{"formula": "PuCaCl6", "sg": "R-3", "xc": "r2SCAN+rVV10", "modulus of the Pu atomic spin moment with SO coupling [Bohr magnetons]": 3.67, "total spin magnetization with SOC [μB per formula unit]": 3.84}
{"formula": "RuTi3Bi6O18", "sg": "P1", "xc": "r²SCAN", "modulus of the Ru atomic spin moment with SO coupling [Bohr magnetons]": 1.00, "total spin magnetization with SOC [μB per formula unit]": 1.99}